Relaxed structures from a DFT study of the reaction H2S(g) → SH* + H* (dissociative adsorption; SH goes to the Ga atom and H to the P atom) at two bonded surface atoms (bare Ga and bare P) on clean GaP(110)

They can include metastable forms, forms that only their symmetry keeps from distorting, and reference structures, such as a clean host or a free molecule. Many lattices were held, and may come from another functional. Learned potentials proposed many of the starting structures, and made any amorphous part.

A slab (30 Ga, 14 H, 30 P and 1 S atoms), relaxed in r2SCAN+rVV10 with the first 24 atoms held:
75
Lattice="11.5332 0 0 0 10.8736 0 0 0 25" pbc="T T F"
H 1.922 3.625 6
H 5.767 3.625 6
H 9.611 3.625 6
H 1.922 9.062 6
H 5.767 9.062 6
H 9.611 9.062 6
H 0 0.534 6.114
H 3.844 0.534 6.114
H 7.689 0.534 6.114
H 0 5.97 6.114
H 3.844 5.97 6.114
H 7.689 5.97 6.114
P 0 1.359 7.282
P 3.844 1.359 7.282
P 7.689 1.359 7.282
Ga 1.922 2.718 7.282
Ga 5.767 2.718 7.282
Ga 9.611 2.718 7.282
P 0 6.796 7.282
P 3.844 6.796 7.282
P 7.689 6.796 7.282
Ga 1.922 8.155 7.282
Ga 5.767 8.155 7.282
Ga 9.611 8.155 7.282
P 1.923 4.012 9.219
P 5.767 4.008 9.219
P 9.612 4.012 9.218
Ga 0 5.371 9.178
Ga 3.848 5.369 9.175
Ga 7.687 5.37 9.176
P 1.922 9.45 9.216
P 9.612 9.45 9.217
P 5.768 9.454 9.214
Ga 0 10.811 9.18
Ga 3.844 10.811 9.18
Ga 7.691 10.812 9.181
P 0.001 1.274 11.128
P 3.844 1.274 11.128
P 7.692 1.277 11.126
Ga 1.923 2.643 11.116
Ga 5.768 2.642 11.121
Ga 9.612 2.644 11.116
P -0.001 6.711 11.125
P 3.846 6.719 11.114
P 7.69 6.716 11.118
Ga 1.92 8.079 11.11
Ga 5.77 8.087 11.109
Ga 9.612 8.083 11.113
P 1.928 4.023 13.047
P 5.773 4.009 13.031
P 9.609 4.018 13.048
P 1.929 9.455 13.037
P 5.772 9.478 13.03
P 9.604 9.458 13.041
Ga 0 5.374 13.103
Ga 3.863 5.374 13.076
Ga 7.681 5.379 13.091
Ga 0 10.811 13.11
Ga 3.845 10.835 13.123
Ga 7.691 10.848 13.126
Ga 5.794 7.739 14.543
Ga 1.926 2.264 14.564
Ga 9.606 2.265 14.575
Ga 1.892 7.718 14.561
Ga 9.618 7.713 14.561
Ga 5.772 2.438 14.765
P 3.856 6.61 15.116
P 0.002 1.132 15.158
P 3.851 1.147 15.153
P 7.685 1.146 15.167
P 7.69 6.576 15.152
P 11.529 6.559 15.171
H 4.893 4.908 16.285
S 5.741 3.937 16.799
H 4.729 3.256 17.368

A slab (30 Ga, 14 H, 30 P and 1 S atoms), relaxed in r2SCAN+rVV10 with the first 24 atoms held:
75
Lattice="11.5332 0 0 0 10.8736 0 0 0 25" pbc="T T F"
H 1.922 3.625 6
H 5.767 3.625 6
H 9.611 3.625 6
H 1.922 9.062 6
H 5.767 9.062 6
H 9.611 9.062 6
H 0 0.534 6.114
H 3.844 0.534 6.114
H 7.689 0.534 6.114
H 0 5.97 6.114
H 3.844 5.97 6.114
H 7.689 5.97 6.114
P 0 1.359 7.282
P 3.844 1.359 7.282
P 7.689 1.359 7.282
Ga 1.922 2.718 7.282
Ga 5.767 2.718 7.282
Ga 9.611 2.718 7.282
P 0 6.796 7.282
P 3.844 6.796 7.282
P 7.689 6.796 7.282
Ga 1.922 8.155 7.282
Ga 5.767 8.155 7.282
Ga 9.611 8.155 7.282
P 1.923 4.018 9.212
P 5.767 4.006 9.229
P 9.61 4.011 9.219
Ga 3.852 5.371 9.178
Ga 7.686 5.371 9.179
Ga 11.529 5.37 9.175
P 1.922 9.447 9.22
P 5.769 9.447 9.219
P 9.609 9.452 9.214
Ga -0.001 10.808 9.178
Ga 3.847 10.805 9.168
Ga 7.688 10.813 9.179
P 3.85 1.292 11.095
P 7.689 1.282 11.119
P 11.531 1.282 11.123
Ga 1.917 2.646 11.102
Ga 9.606 2.651 11.123
P 3.847 6.706 11.129
P 7.694 6.706 11.127
P 11.522 6.712 11.115
Ga 1.918 8.066 11.109
Ga 5.773 8.072 11.113
Ga 9.607 8.087 11.11
Ga 5.78 2.66 11.154
P 1.917 4.054 13.013
P 1.912 9.449 13.034
P 5.787 9.457 13.037
P 9.601 9.476 13.025
Ga 3.85 10.763 12.992
P 5.779 3.985 13.092
P 9.6 4.007 13.065
Ga 3.887 5.377 13.118
Ga 7.673 5.382 13.12
Ga 11.507 5.392 13.098
Ga 11.528 10.819 13.096
Ga 7.686 10.866 13.118
Ga 1.772 2.34 14.531
Ga 9.6 7.733 14.547
Ga 9.58 2.254 14.6
Ga 1.905 7.701 14.556
Ga 5.785 7.71 14.565
P 3.871 1.372 14.837
Ga 5.948 2.642 15.041
P 7.696 1.093 15.181
P 11.512 1.108 15.184
P 3.842 6.6 15.155
P 7.702 6.584 15.172
P 11.516 6.577 15.153
H 3.706 0.511 15.948
H 4.938 4.636 16.575
S 5.827 3.713 16.994

A slab (30 Ga, 14 H, 30 P and 1 S atoms), relaxed in r2SCAN+rVV10 with the first 24 atoms held:
75
Lattice="11.5332 0 0 0 10.8736 0 0 0 25" pbc="T T F"
H 1.922 3.625 6
H 5.767 3.625 6
H 9.611 3.625 6
H 1.922 9.062 6
H 5.767 9.062 6
H 9.611 9.062 6
H 0 0.534 6.114
H 3.844 0.534 6.114
H 7.689 0.534 6.114
H 0 5.97 6.114
H 3.844 5.97 6.114
H 7.689 5.97 6.114
P 0 1.359 7.282
P 3.844 1.359 7.282
P 7.689 1.359 7.282
Ga 1.922 2.718 7.282
Ga 5.767 2.718 7.282
Ga 9.611 2.718 7.282
P 0 6.796 7.282
P 3.844 6.796 7.282
P 7.689 6.796 7.282
Ga 1.922 8.155 7.282
Ga 5.767 8.155 7.282
Ga 9.611 8.155 7.282
P 1.922 4.013 9.216
P 5.767 4.017 9.214
P 9.612 4.013 9.216
Ga 0 5.374 9.179
Ga 3.843 5.375 9.18
Ga 7.69 5.376 9.181
P 1.922 9.449 9.219
P 5.767 9.445 9.218
P 9.611 9.45 9.219
Ga 0 10.808 9.178
Ga 3.847 10.806 9.175
Ga 7.686 10.806 9.174
P 0 1.273 11.127
P 3.845 1.28 11.116
P 7.688 1.28 11.116
Ga 1.92 2.644 11.111
Ga 9.612 2.644 11.111
Ga 5.766 2.651 11.11
P 0.001 6.713 11.125
P 3.844 6.715 11.125
P 7.69 6.715 11.125
Ga 1.923 8.082 11.117
Ga 5.767 8.081 11.121
Ga 9.611 8.082 11.117
P 1.929 4.027 13.032
P 5.766 4.047 13.027
P 9.604 4.027 13.032
P 5.767 9.435 13.039
Ga 0 5.379 13.106
Ga 3.844 5.415 13.126
Ga 7.688 5.414 13.127
P 1.926 9.454 13.052
P 9.608 9.454 13.051
Ga 0 10.81 13.107
Ga 3.86 10.806 13.079
Ga 7.674 10.806 13.078
Ga 5.766 2.305 14.533
Ga 1.894 2.292 14.556
Ga 9.639 2.292 14.555
Ga 1.928 7.697 14.576
Ga 9.604 7.696 14.574
Ga 5.766 7.874 14.793
P 3.842 1.167 15.121
P 7.691 1.167 15.12
P 0 1.129 15.172
P 0 6.564 15.158
P 3.847 6.577 15.169
P 7.685 6.577 15.17
H 4.793 10.21 16.36
H 6.741 10.209 16.359
S 5.767 9.343 16.797

A slab (30 Ga, 14 H, 30 P and 1 S atoms), relaxed in r2SCAN+rVV10 with the first 24 atoms held:
75
Lattice="11.5332 0 0 0 10.8736 0 0 0 25" pbc="T T F"
H 1.922 3.625 6
H 5.767 3.625 6
H 9.611 3.625 6
H 1.922 9.062 6
H 5.767 9.062 6
H 9.611 9.062 6
H 0 0.534 6.114
H 3.844 0.534 6.114
H 7.689 0.534 6.114
H 0 5.97 6.114
H 3.844 5.97 6.114
H 7.689 5.97 6.114
P 0 1.359 7.282
P 3.844 1.359 7.282
P 7.689 1.359 7.282
Ga 1.922 2.718 7.282
Ga 5.767 2.718 7.282
Ga 9.611 2.718 7.282
P 0 6.796 7.282
P 3.844 6.796 7.282
P 7.689 6.796 7.282
Ga 1.922 8.155 7.282
Ga 5.767 8.155 7.282
Ga 9.611 8.155 7.282
P 1.92 4.013 9.216
P 5.765 4.017 9.214
P 9.61 4.012 9.217
Ga 3.841 5.374 9.179
Ga 7.689 5.375 9.18
Ga 11.532 5.373 9.178
P 1.921 9.449 9.218
P 5.766 9.444 9.219
P 9.61 9.448 9.219
Ga 3.847 10.805 9.175
Ga 7.685 10.805 9.174
Ga 11.531 10.807 9.177
P 0.001 1.271 11.125
P 3.844 1.277 11.117
P 7.687 1.281 11.113
Ga 1.921 2.642 11.109
Ga 5.763 2.649 11.107
Ga 9.614 2.641 11.11
P -0.001 6.71 11.126
P 3.841 6.713 11.124
P 7.689 6.711 11.127
Ga 1.92 8.08 11.115
Ga 5.765 8.077 11.12
Ga 9.609 8.078 11.116
P 1.929 4.021 13.035
P 5.763 4.043 13.025
P 9.604 4.019 13.034
P 5.765 9.441 13.032
P 1.925 9.453 13.048
P 9.607 9.454 13.048
Ga 0 5.373 13.105
Ga 3.842 5.409 13.123
Ga 7.689 5.4 13.121
Ga 0 10.808 13.105
Ga 3.856 10.809 13.089
Ga 7.674 10.806 13.072
Ga 5.742 2.301 14.531
Ga 1.914 2.277 14.555
Ga 9.641 2.282 14.558
Ga 1.932 7.697 14.572
Ga 9.612 7.693 14.566
Ga 5.769 7.869 14.767
P 3.845 1.142 15.144
P 7.679 1.172 15.111
P 0.005 1.125 15.169
P 0.004 6.563 15.157
P 3.854 6.578 15.164
P 7.687 6.577 15.158
H 6.638 10.341 16.291
S 5.788 9.372 16.8
H 6.795 8.688 17.376

A slab (30 Ga, 14 H, 30 P and 1 S atoms), relaxed in r2SCAN+rVV10 with the first 24 atoms held:
75
Lattice="11.5332 0 0 0 10.8736 0 0 0 25" pbc="T T F"
H 1.922 3.625 6
H 5.767 3.625 6
H 9.611 3.625 6
H 1.922 9.062 6
H 5.767 9.062 6
H 9.611 9.062 6
H 0 0.534 6.114
H 3.844 0.534 6.114
H 7.689 0.534 6.114
H 0 5.97 6.114
H 3.844 5.97 6.114
H 7.689 5.97 6.114
P 0 1.359 7.282
P 3.844 1.359 7.282
P 7.689 1.359 7.282
Ga 1.922 2.718 7.282
Ga 5.767 2.718 7.282
Ga 9.611 2.718 7.282
P 0 6.796 7.282
P 3.844 6.796 7.282
P 7.689 6.796 7.282
Ga 1.922 8.155 7.282
Ga 5.767 8.155 7.282
Ga 9.611 8.155 7.282
P 1.922 4.012 9.217
P 5.766 4.009 9.217
P 9.61 4.012 9.218
Ga -0.001 5.371 9.177
Ga 3.845 5.369 9.176
Ga 7.686 5.37 9.175
P 9.611 9.45 9.216
P 1.921 9.451 9.215
P 5.767 9.451 9.217
Ga 3.845 10.81 9.18
Ga 7.689 10.81 9.18
Ga 11.531 10.809 9.177
P 3.844 1.273 11.128
P 7.688 1.274 11.126
P 11.532 1.272 11.125
Ga 1.922 2.64 11.111
Ga 5.765 2.642 11.117
Ga 9.611 2.641 11.113
P 0 6.712 11.123
P 3.843 6.715 11.119
P 7.688 6.716 11.118
Ga 1.921 8.081 11.11
Ga 5.766 8.084 11.115
Ga 9.611 8.079 11.11
P 1.922 4.02 13.04
P 5.764 4.012 13.026
P 9.606 4.02 13.041
P 1.927 9.463 13.035
P 5.765 9.465 13.045
P 9.604 9.455 13.036
Ga 3.851 5.377 13.093
Ga 7.675 5.376 13.089
Ga 11.531 5.376 13.102
Ga 3.848 10.836 13.125
Ga 7.688 10.83 13.117
Ga 11.531 10.81 13.105
Ga 1.906 7.716 14.549
Ga 1.92 2.271 14.564
Ga 9.609 2.266 14.558
Ga 5.755 7.713 14.559
Ga 9.612 7.709 14.554
Ga 5.77 2.421 14.732
P 3.829 6.577 15.149
P 7.683 6.574 15.148
P 7.687 1.145 15.154
P 11.531 1.132 15.156
P 3.847 1.157 15.162
P 11.528 6.569 15.16
S 5.808 3.953 16.818
H 6.949 3.411 17.281
H 5.054 3.071 17.504
